a-SiO2 (4.1 OH/nm²), reaction [C4H7O2]* + HfCl4 → Cl* + [C4H7O2]HfCl3 at a full inhibitor layer of butanoic acid (bound by nPrCOOH + OH* → C4H7O2* + H2O; 3.4 per nm²), less one molecule per cell,, A = 1.45 nm² per cell; r²SCAN+rVV10 (remark: not checked against measurements; one patch of a glass that a learned potential made; the separated products may be too high; the slab has a lower form); reaction energy to the fully separated products, referenced to the separated reactants: 0.57 eV
amorphous-phase InGaZnO4, In atom (neighbours O at 2.08, 2.14, 2.21 and 2.30 Å; H at 1.73 Å; nearest metal Zn at 3.23 Å; 1.73 Å from the defect) at interstitial H (charge -1; as H on metal; nearest metals In at 1.7 Å, Ga at 1.9 Å, Ga at 2.9 Å, In at 3.4 Å and In at 3.5 Å); HSE06 on r²SCAN geometries (remark: such values missed their lab check, which had only other elements; a learned potential made the glass; usually not the lowest form at this charge); QCC C_Q for In-115: -441 MHz; asymmetry parameter of the nuclear quadrupole interaction: 0.23
indium zinc oxide (amorphous, 1 In per 1 Zn), O atom (neighbours Zn at 2.10 Å (which has 4 O), In at 2.11 Å (5 O), In at 2.16 Å (6 O), In at 2.25 Å (5 O); 2.43 Å from the defect) at interstitial H (charge 0; as H on metal; nearest metals Zn at 1.8 Å, Zn at 1.8 Å, In at 2.9 Å, In at 3.0 Å and Zn at 3.2 Å); HSE06 on r²SCAN geometries (remark: a learned potential made the glass; the structure isn't a minimum in HSE06; this form is never the stable one in HSE06); A_iso(¹⁷O): -27.9 MHz; ¹⁷O hyperfine principal value (smallest in magnitude): -12.4 MHz; intermediate-magnitude ¹⁷O A-tensor principal component: -12.5 MHz; largest-magnitude ¹⁷O A-tensor principal component: -58.7 MHz
amorphous HfO2 with 6.7 OH per nm², reaction [C4H10O3P]H* + Hf(MeCp)2Me(OMe) → [C4H10O3P]Hf(MeCp)2(OMe)* + CH4 (Hf(MeCp)2Me(OMe) = methoxo(methyl)bis(methylcyclopentadienyl)hafnium) at a full inhibitor layer of butylphosphonic acid (bound by BuPO3H2 + OH* → PC4H10O3* + H2O; 3.3 per nm²), 1.19 nm² cell; optB88-vdW//r²SCAN+rVV10 (remark: not checked against measurements; one patch of a glass that a learned potential made; other bonds change too); reaction energy with the products still adsorbed, referenced to the separated reactants: -1.50 eV; reaction energy to the fully separated products, referenced to the separated reactants: -2.18 eV
O on As's site in free-standing monolayer arsenene (buckled honeycomb); rev-vdW-DF2 (remark: such values missed their lab check); (+1/0) charge transition level above the VBM: -0.10 eV; (+1/0) charge transition level below the CBM: 1.66 eV; Fermi-level position of the +1/0 charge-state transition, with the vacuum level as zero: -5.59 eV; (0/-1) charge transition level above the VBM: 1.25 eV; (0/-1) charge transition level below the CBM: 0.31 eV; Fermi-level position of the 0/-1 charge-state transition, with the vacuum level as zero: -4.24 eV
amorphous Si3N4 with 4.3 NH2 and 4.3 NH per nm², inhibitor layer of 1,2,4-triazole (bound by triazole + NH2* → C2H2N3* + NH3), 1.16 nm² cell, 0.9 molecules per nm²; r²SCAN+rVV10 (remark: one patch of a glass that a learned potential made; the slab has a lower form; this layer may not form); vdW surface coverage fraction: 0.16; largest pinhole diameter: 10.0 angstrom; average height of each molecule's highest atom above the surface: 2.7 angstrom
copper (Cu) (Fm-3m), cleavage through a sheet of Sn on Cu sites in the (111) plane, tin sheet concentration 4.52/nm², equivalent to 1 in every 4 primitive planar cells, neutral supercell, split at an interlayer distance of 2.06 Å; r²SCAN+rVV10 on r²SCAN geometries (remark: the same calculation in r2SCAN missed its lab check); change in relaxed work of separation per Sn atom (bulk-to-surface segregation energy, negative if embrittling): -1.62 eV; relaxed (W_sep − W_sep,pure)/W_sep,pure: -31.6 %
gas-phase ion-pair formation e⁻ + InMe2I → InMeI⁺ + CH3⁻ + e⁻; PBE0-D3(BJ)//ωB97X-D3(BJ) (remark: not checked against measurements); thermochemical threshold at 0 K: 9.26 eV